First-principles data

Formula; Space group; System; Functional; Remark; Result
rhombohedral Al4BN4Sb; R3m, rhombohedral; at 1 GPa; MS-PBEl; -; density of states within about 0.2 eV of the Fermi energy 0.104 states/eV per atom
tetragonal Rh-Ga compound Rh3Ga; I4/mmm, tetragonal; -; LDA; -; "density of states within about 0.2 eV of the Fermi energy 0.844 states/eV per atom; average band velocity magnitude at E_F 2.227 10⁵ m/s"
tetragonal Ca-Pt-Zn-Ga compound CaPt2ZnGa; P4/nmm, tetragonal; -; r2SCAN; -; "density of states within about 0.2 eV of the Fermi energy 0.348 states/eV per atom; G_VRH 32.70 GPa; aggregate Young's modulus Y (VRH) 89.72 GPa; C11 144.0 GPa; C12 92.23 GPa; C13 103.5 GPa"
rhombohedral indium antimonide; R-3m, rhombohedral; -; HSE06; -; "density of states within about 0.2 eV of the Fermi energy 0.503 states/eV per atom; average band velocity magnitude at E_F 11.68 10⁵ m/s"
Pt3AgCd2; P4/mmm; on the lattice of Pt3AgZn2; MS2; -; density of states within about 0.2 eV of the Fermi energy 0.294 states/eV per atom
orthorhombic titanium antimonide (Ti5Sb); Cmmm, orthorhombic; -; r2SCAN; -; density of states within about 0.2 eV of the Fermi energy 1.068 states/eV per atom
tetragonal Ta-Ni compound Ta4Ni; I4/m, tetragonal; -; HSEsol; -; density of states within about 0.2 eV of the Fermi energy 0.800 states/eV per atom
tetragonal Rh-Au-Pb compound Rh4AuPb3; P4/mmm, tetragonal; -; vdW-DF-cx; -; density of states within about 0.2 eV of the Fermi energy 0.424 states/eV per atom
Mg4ZrAg5; P4/mmm; -; r2SCAN+rVV10; -; density of states within about 0.2 eV of the Fermi energy 0.460 states/eV per atom
monoclinic Ru-Pt compound Ru5Pt3; C2/m, monoclinic; on the lattice of Fe5Pt3; PBEsol; -; density of states within about 0.2 eV of the Fermi energy 1.021 states/eV per atom
tetragonal hafnium magnesium titanium antimonide (HfMgTi2Sb2); I4mm, tetragonal; -; r2SCAN; doubtful: the average over energy may be far from the value at the Fermi level itself, and can even change the other way; density of states within about 0.2 eV of the Fermi energy 0.810 states/eV per atom
tetragonal Cr-Ir-Pd compound CrIrPd6; P4/mmm, tetragonal; -; PBEsol; doubtful; "density of states within about 0.2 eV of the Fermi energy 1.399 states/eV per atom; spin polarization near E_F 21.33 %; G_VRH 82.38 GPa; aggregate Young's modulus Y (VRH) 218.9 GPa; C11 362.0 GPa; C12 108.3 GPa"
orthorhombic Al5SeS4; Immm, orthorhombic; on the lattice of Sc5SeS4; r2SCAN; -; density of states within about 0.2 eV of the Fermi energy 0.404 states/eV per atom
Y2Hg2In; P4/mbm; -4.5% biaxial strain in the (100) plane; MS-B86bl; -; density of states within about 0.2 eV of the Fermi energy 0.662 states/eV per atom
trigonal ZrMoSi2C4; P3m1, trigonal; -; r2SCAN; -; density of states within about 0.2 eV of the Fermi energy 0.252 states/eV per atom
tetragonal titanium nickel silicide (Ti2NiSi2); P4/mbm, tetragonal; -; TM; -; density of states within about 0.2 eV of the Fermi energy 0.546 states/eV per atom
TiAl3-type Pd3In; I4/mmm, tetragonal; +3% uniaxial strain along [100]; TASK; -; "density of states within about 0.2 eV of the Fermi energy 0.322 states/eV per atom; average band velocity magnitude at E_F 7.996 10⁵ m/s"
orthorhombic copper germanate; Pmma, orthorhombic; +4.5% shear strain between [001] and [100]; optB88-vdW; -; "density of states within about 0.2 eV of the Fermi energy 0.292 states/eV per atom; spin polarization near E_F -42.08 %; largest on-site spin moment 0.560 μ_B"
tetragonal Ru-Co compound Ru3Co2; I4/mmm, tetragonal; -; PBEsol; -; "density of states within about 0.2 eV of the Fermi energy 1.309 states/eV per atom; spin polarization near E_F -7.57 %; largest on-site spin moment 1.192 μ_B; MAE per atom (> 0 for easy axis) -0.038 meV per atom; MCA energy density (+ easy axis, − easy plane) -0.503 MJ/m³; local orbital moment on the most magnetic species 0.048 μ_B"
Mg4CeNdSi4; I4/mmm; +2.25% shear strain between [110] and [001]; PBEsol; -; "density of states within about 0.2 eV of the Fermi energy 1.194 states/eV per atom; spin polarization near E_F 65.94 %; largest on-site spin moment 3.275 μ_B; ΔE vs. the undeformed cell -1.275 meV per atom; shear stress 1.017 GPa"
tetragonal Sr-Co-Cd-Ga compound SrCoCdGa2; P4/mmm, tetragonal; on the lattice of SrCoZnGa2; PBEsol; -; "density of states within about 0.2 eV of the Fermi energy 0.690 states/eV per atom; largest on-site spin moment 0.000 μ_B"
LuCuP2; P4/nmm; -; HSE06; -; density of states within about 0.2 eV of the Fermi energy 0.141 states/eV per atom
trigonal Ti2SnSSe5; P3m1, trigonal; -; rev-vdW-DF2; -; density of states within about 0.2 eV of the Fermi energy 0.277 states/eV per atom
trigonal Au-Cu-Sn compound AuCu3Sn4; P-3m1, trigonal; -0.5% uniaxial strain along [11-20]; r2SCAN; -; "density of states within about 0.2 eV of the Fermi energy 0.311 states/eV per atom; ΔE vs. the undeformed cell 0.084 meV per atom; applied uniaxial stress (σ > 0 for tension) -0.285 GPa"
orthorhombic palladium silicide (Pd5Si); Cmmm, orthorhombic; -; r2SCAN; -; density of states within about 0.2 eV of the Fermi energy 0.511 states/eV per atom
cubic niobium cobalt antimonide (NbCo2Sb); Fm-3m, cubic; -; rMGGAC; -; "density of states within about 0.2 eV of the Fermi energy 0.382 states/eV per atom; average band velocity magnitude at E_F 2.920 10⁵ m/s; spin polarization near E_F 97.39 %; largest on-site spin moment 1.585 μ_B"
tetragonal TiIr; -; -; r2SCAN-L; -; "density of states within about 0.2 eV of the Fermi energy 0.992 states/eV per atom; average band velocity magnitude at E_F 4.114 10⁵ m/s"
orthorhombic Sc-Ir-Ag-Al compound Sc2IrAgAl4; Amm2, orthorhombic; -; r2SCAN; -; density of states within about 0.2 eV of the Fermi energy 0.403 states/eV per atom
orthorhombic strontium molybdate(IV); -; -; r2SCAN; doubtful; density of states within about 0.2 eV of the Fermi energy 0.402 states/eV per atom
trigonal yttrium scandium gold silicide (YScAu2Si2); P3m1, trigonal; at 12 GPa; PBEsol; -; density of states within about 0.2 eV of the Fermi energy 0.306 states/eV per atom
rhombohedral niobium molybdenum carbide (Nb3MoC4); R-3m, rhombohedral; -; BEEF-vdW; -; density of states within about 0.2 eV of the Fermi energy 0.418 states/eV per atom
monoclinic In2Zr2Se3S3; Pm, monoclinic; -; LDA; -; density of states within about 0.2 eV of the Fermi energy 0.561 states/eV per atom